Calculated properties

TiAlSiN (space group #186), (10-10)-oriented surface, 4.9 Å film; LDA (remark: doubtful: a label or description may not fit the structure that was computed); CBM depth below vacuum: 3.79 eV
ST12 Ge, (100)-oriented surface, 11.9 Å film, hydrogen-capped; rMS-RPBEl (remark: doubtful: it includes the strain energy of another functional's geometry); surface energy γ relative to the bulk crystal and gas-phase H2: 0.418 J m⁻²
BiSnGa, (110) film, about 12 Å thick, with Zn for the outermost Ga; HSE; work function: 4.14 eV
In2PtRhBa (space group #129); r²SCAN; lattice parameter a: 4.692 Å; unit cell dimension c: 10.89 Å